Computed values

## amorphous InGaZnO4 of low density (5.53 g/cm³), O atom (bonded to 2 In, 1 Ga and 1 Zn; 2.45 Å from the defect) at an O vacancy with one H 2.2 Å away (charge -1; as H on metal; the missing O was bonded to 2 In and 1 Ga; the metals nearest to the vacant site are In at 1.4 Å, In at 1.9 Å, Ga at 2.9 Å, Zn at 3.0 Å and Ga at 3.1 Å)
LAK on r²SCAN geometries results
remark: such values missed their lab check; a learned potential made the glass; it may ionize in a larger cell; metals trap two of the electrons, and in HSE06 such forms are almost never as stable as charge +1
quadrupole coupling C_Q of ¹⁷O: 2.83 MHz

## Si vacancy with 2 N in place of 2 C beside it near the interface of nitrided SiO2 on the polar faces of 4H-SiC, interface 1 of nitrided SiO$_{2}$ on Si-face 4H-SiC (0001), 3.2 Å into the 4H-SiC
HSE06 results
remark: one site in one model
net spin moment (charge state -1): 1 μB
largest Hirshfeld spin of one atom, on C (charge state -1): 0.57 μB

## hydroxylated hexagonal La2O3(0001), with 10.0 OH per nm², Al atom (in C3H8AlO2; bonded to 2 O, and to 2 O of the surface) of the adsorbed product of the step O-AlMe(OiPr)* + H2O → O-Al(OH)(OiPr)* + CH4 (earlier: AlMe2(OiPr) monomer binds at O-H and loses Me as CH4), coverage 0.83 per nm²
r²SCAN+rVV10 results
remark: one of several forms of this termination; the surface is metastable, as it has a lower form; the product may have lower forms
shortest bond length Al-O: 1.74 Å
longest bond length Al-O: 1.77 Å
shortest bond length Al-O (to the surface): 1.74 Å
longest bond length Al-O (to the surface): 1.78 Å
height above the adsorbate-free surface's top heavy atom: 0.8 Å

## monoclinic hafnia, complex formed by a titanium-for-hafnium substitution and an aluminum-for-hafnium substitution (Ti$_{\mathrm{Hf}}$–Al$_{\mathrm{Hf}}$), charge -1, atom: Ti with 7 O at 1.89 to 2.32 Å, part of the defect
PBEsol ΔSCF on r²SCAN geometries results
remark: such values missed their lab check, which had only other elements
core-level Ti 2p binding-energy shift (relative to Ti on Hf's site at charge 0): -0.28 eV

## two-step (AB) thermal ALD of Mo on single-crystal Mo(110), A = MoO$_{2}$F$_{2}$, B = Zn(C$_{2}$H$_{5}$)$_{2}$, doses: 10 Pa for 2 s then 100 Pa for 10 s, with 5 s purges
a mean-field microkinetic model on r²SCAN+rVV10//rev-vdW-DF2 (worse than guessing on published processes) results
remark: this model missed its lab check; saturation is unsure, as dense layers rebuild the surface; no growth of Mo, with solid C favoured; that may be false, as this functional puts deposition too far uphill; not yet steady
net Mo growth per cycle (100 °C): 0.00 atoms/nm²

## beta-Ga$_{2}$O$_{3}$ (C2/m) containing 3.2×10²¹ lead atoms per cubic centimeter in place of 8.33% of its gallium atoms, neutral dopant in a periodic supercell, site coordinated by 6 O, undoped r2SCAN lattice parameters, C$_{s}$ site symmetry, without SOC
HSE06 on r²SCAN geometries results
remark: not checked against measurements
calculated mean energy of the majority-spin impurity band in the gap (above the valence band edge): 2.65 eV
calculated bottom of the majority-spin impurity band in the gap (above the valence band edge): 2.04 eV
calculated top of the majority-spin impurity band in the gap (above the valence band edge): 2.83 eV
filling of the majority-spin impurity band in the gap: 100 %
share on Pb of the majority-spin impurity band in the gap: 41 %
share on Pb's neighbors of the majority-spin impurity band in the gap: 48 %

## bare RuAl(110), ordered monolayer of the phosphonic acid C4H11O3P (R-PO(OH)2 → RPO3H* + ½ H2, R = butyl), 3.19 molecules per nm², 2 per cell
BEEF-vdW on rev-vdW-DF2 geometries results
remark: not checked against measurements; r2SCAN+rVV10's magnetism here may be an artefact
reaction energy per molecule (from the uncoated surface and the gas, negative if favourable): -1.81 eV
work function of the uncoated surface: 4.91 eV

## surface reaction CH$_{3}$CH(CH$_{3}$)NCHCH$_{3}$_ads → CH$_{3}$CH(CH$_{3}$)NCCH$_{3}$_ads + H_ads on NiSi(010) terminated by both Ni and Si atoms (axis convention b < a < c)
optB88-vdW//rev-vdW-DF2 results
remark: not checked against measurements
reaction energy (each species adsorbed separately): -0.04 eV